Calculated properties

With Boltzmann equation in r2SCAN, with Pd's mass set to 54.9, we obtain for palladium(II) fluoride (space group Pa-3) (temperature: 300, mass of: Pd, mass: 54.9) a mean relative phonon linewidth at 300 K (BTE, r2SCAN, one element's mass changed) of 1.22 %, an off-diagonal share of the phonon thermal conductivity at 300 K from r2SCAN Boltzmann transport with one atomic species assigned a different mass of 3.83 %, a four-phonon scattering fraction for heat-carrying modes at 300 K from the Boltzmann transport equation with r2SCAN and an altered atomic mass for one element of 12.4 % and a mean free path Λ50 at which the normalized cumulative κ_lat reaches 0.5 (r²SCAN BTE, one element's mass modified, T = 300 K) of 22.9 nm.

With r2SCAN, we obtain for BaAg7Al (space group Imm2) a D_calc of 7.60 g cm⁻³, a decomposition energy ΔEd (compound minus competing phases) of 78 meV/atom, a cohesion energy of 2.93 eV/atom and a D(EF) of 0.41 per eV per atom.

Calculations on the Pt5Zn4Ga (111) surface (space group Cmmm) with r2SCAN+rVV10 yield an E_vac − EF of 4.88 eV.

With phonons alone in PBEsol, at 300 K, we obtain for Ti2AlC MAX phase (space group P63/mmc) a 300 K mean free path of conduction electrons of 15.8 nm.

Calculations on niobium oxyphosphate (space group Cc) with r2SCAN yield a shear modulus of 47 GPa and a Young's modulus of 113 GPa.

Calculations on KNa3Li2AlAs3 (space group P-1) (temperature: 300) with Boltzmann equation in PET-MAD, on a structure that the potential relaxed and DFT didn't yield a mean LTC at 300 K (phonon Boltzmann equation, machine-learned force field) of 0.69 W/mK, a lattice thermal conductivity along the most conductive direction at 300 K from the Boltzmann transport equation with a machine-learned potential of 0.86 W/mK, a κL along the lowest-κ direction at 300 K (MLIP, BTE) of 0.54 W/mK, a κL,max/κL,min at 300 K (MLIP, BTE) of 1.60, an average isotopically pure lattice thermal conductivity at 300 K (BTE, machine-learning potential) of 0.69 W/mK and a MLIP-BTE average phonon linewidth normalized by frequency at 300 K of 6.18 %.

Calculations on HgIn4Br5 (space group P4/m) with r2SCAN+rVV10 yield a V/N of 29.1 A^3/atom.

With r2SCAN, we obtain for Ir2FeSn (space group P4/mmm) an incompressibility of 223 GPa.

Calculations on Bi12GeO20 (space group I-4) with HSE06 yield an E_form of -1.16 eV/atom.

With the bands' velocities (r2SCAN, with PBEsol's spin-orbit correction), we obtain for Hf2Al5Si (space group P-4m2) (spin-orbit: if heavy) a ħω_p (r²SCAN) of 3.60 eV.

With r2SCAN, we obtain for Ho8Bi3O8Te (space group C2/m) a ΔR between polarizations at 633 nm of 51 points and an a* − b* of -2.0.

With r2SCAN, we obtain for Al2SiSe (space group I-42d) a V/N of 23.4 A^3/atom.

Calculations on the In4AsP3 (11-20) surface (space group P63mc) with r2SCAN+rVV10 yield a surface formation energy of 0.73 J/m^2.

Calculations on Na2MgSn (space group P63/mmc) with r2SCAN+rVV10 yield an E_form of -0.28 eV/atom.

With r2SCAN, we obtain for BiGaO3 (space group R3c) a computed energy band gap of 3.60 eV.

Calculations on the LaIrSb3 (100) surface (space group Pbcm) with r2SCAN (remark: perhaps lowered by a distortion) yield a surface formation energy of 0.90 J/m^2.

In experiments on TiN (Fm-3m), the resistivity is 21.7 μΩ cm (bulk). With phonons alone in r2SCAN, at 300 K, we obtain for rock salt titanium nitride (spin-orbit: if heavy) a phonon-limited electrical resistivity at 300 K of 16.48 micro-ohm cm and an electron MFP at 300 K (r²SCAN, incl. SOC correction if any) of 3.8 nm.

Calculations on GeW18O38 (space group P3) with r2SCAN+U yield a computed energy band gap of 1.36 eV.

Calculations on Zn2SbI (space group I-42d) with r2SCAN yield a V/N of 31.0 A^3/atom.

With r2SCAN+U, we obtain for Li2VO3 (space group C2/c) a D_calc of 3.65 g cm⁻³ and a decomposition energy ΔEd (compound minus competing phases) of 31 meV/atom.

With PBEsol, we obtain for Cu5S2Cl3 (space group C2) a shear modulus of 16 GPa and a Young's modulus of 45 GPa.

With a thermal average over PBEsol's bands (fitted to HSE06's), we obtain for LiHoSe2 (space group R-3m) (carriers: electrons) an electron conductivity mass m*c from the HSE06 band structure of 0.412 m0.

Calculations on SrAc2MoO6 (space group P21/c) with r2SCAN+U yield an E_form of -3.13 eV/atom.

Calculations on half-Heusler TaCoSn with TASK yield a computed direct–fundamental bandgap difference (TASK) of 0.62 eV.

With r2SCAN, we obtain for Mn4Fe3Ga2 (space group P-1) a V/N of 13.4 A^3/atom.

Calculations on CrB-type YCo (space group Cmcm) with r2SCAN yield an incompressibility of 70 GPa.

Calculations on Ti3AlN (space group Cmcm) with r2SCAN yield a shear modulus of 111 GPa and a Young's modulus of 268 GPa.

Calculations on La4O5Te (space group I-4m2) with r2SCAN yield an incompressibility of 84 GPa.

With r2SCAN, we obtain for Be2ZrGeN4 (space group I-42m) a shear modulus of 76 GPa and a Young's modulus of 199 GPa.

With HSE06, we obtain for TaRe5Te8 (space group P1) a computed energy band gap of 1.00 eV.

In the lab, BeO (wurtzite, P63mc) shows a thermal conductivity of 250 W/(m K) (ceramic). With Boltzmann equation in r2SCAN, we obtain for beta-beryllium oxide an off-diagonal fraction κOD/κL at 300 K (BTE, r2SCAN) of 0.21 %, a lattice thermal conductivity anisotropy ratio κ_max/κ_min at 300 K (BTE, r2SCAN) of 1.88, a lowest directional κL at 300 K (r2SCAN, phonon BTE) of 159.85 W/mK, a mean phonon Γ/ω at 300 K (r2SCAN BTE) of 0.28 % and an average lattice thermal conductivity at 300 K (r2SCAN) of 206.7 W/mK.

Calculations on GdLu3O6 (space group R3) (temperature: 300) with Boltzmann equation in r2SCAN yield a mean phonon Γ/ω at 300 K (r2SCAN BTE) of 1.92 % and an off-diagonal fraction κOD/κL at 300 K (BTE, r2SCAN) of 2.58 %.